Simulation summary

crystal & system & method & remark & result \\
\hline
a-GaZnO (Ga:Zn = 5:1) & O atom (neighbours Ga at 1.83 Å (which has 4 O), Zn at 1.91 Å (4 O), Ga at 1.91 Å (5 O)), no defects, quench #3, broadening = 1 eV, energy calibrated to expt. ZnO peak & r2SCAN with a full core hole & not checked against measurements; a learned potential made the glass & cross section at the 1st of 3 maxima in the O K-edge NEXAFS spectrum 1.01 Mb; peak absorption cross section at the oxygen K edge (2nd peak out of 3) 0.58 Mb; peak absorption cross section σ$_{peak}$ at the oxygen K edge (3rd peak out of 3) 0.51 Mb \\
low-density amorphous InGaZnO$_{4}$ (5.24 g/cm³) & O atom (neighbours In at 1.97 Å (which has 4 O), Zn at 2.01 Å (4 O), In at 2.07 Å (5 O)), no defects, quench #7, broadening = 1 eV, energy calibrated to expt. ZnO peak & r2SCAN with a full core hole & not checked against measurements; a learned potential made the glass & cross section at the 1st of 3 maxima in the O K-edge NEXAFS spectrum 0.70 Mb; peak absorption cross section at the oxygen K edge (2nd peak out of 3) 0.77 Mb; peak absorption cross section σ$_{peak}$ at the oxygen K edge (3rd peak out of 3) 0.47 Mb \\
a-GaZnO (Ga:Zn = 1:2) & O atom (neighbours Ga at 1.88 Å (which has 5 O), Zn at 1.97 Å (4 O), Zn at 1.98 Å (3 O), Zn at 1.98 Å (3 O); 2.61 Å from the defect) at an O vacancy (charge 0; the missing O was bonded to 1 Ga and 2 Zn; nearest metals Ga at 1.5 Å, Zn at 1.5 Å, Zn at 2.1 Å, Ga at 3.2 Å and Zn at 3.4 Å), spectral broadening 1 eV, measured ZnO peak used as the energy calibration standard & r2SCAN with half a core hole & not checked against measurements; a learned potential made the glass & maximum cross section σ$_{max}$ of the sole O K-edge absorption peak 1.71 Mb \\
a-In–Ga–Zn–O with cation ratio In:Ga:Zn = 1:3:2 & O atom (of a hydroxyl; neighbours Ga at 1.95 Å (which has 4 O), Zn at 2.00 Å (5 O), Zn at 2.22 Å (4 O); H at 1.003 Å; 1.0 Å from the defect) at interstitial H (charge +1; as a hydroxyl; nearest metals Ga at 2.3 Å, Zn at 2.4 Å, Zn at 2.5 Å, Zn at 2.7 Å and Ga at 2.9 Å), spectral broadening 1 eV, measured ZnO peak used as the energy calibration standard & r2SCAN with a full core hole & not checked against measurements; a learned potential made the glass; includes a lasting rearrangement of the glass & cross section at the 1st of 3 maxima in the O K-edge NEXAFS spectrum 1.37 Mb; peak absorption cross section at the oxygen K edge (2nd peak out of 3) 1.11 Mb; peak absorption cross section σ$_{peak}$ at the oxygen K edge (3rd peak out of 3) 0.55 Mb \\
a-InGaO (In:Ga = 2:1) & O atom (neighbours In at 2.16 Å (which has 5 O), In at 2.21 Å (6 O), In at 2.22 Å (6 O), In at 2.31 Å (5 O)), no defects, quench #3, broadening = 1 eV, energy calibrated to expt. ZnO peak & LAK with a full core hole on r2SCAN geometries & not checked against measurements; a learned potential made the glass & cross section at the 1st of 3 maxima in the O K-edge NEXAFS spectrum 1.44 Mb; peak absorption cross section at the oxygen K edge (2nd peak out of 3) 0.67 Mb; peak absorption cross section σ$_{peak}$ at the oxygen K edge (3rd peak out of 3) 0.33 Mb \\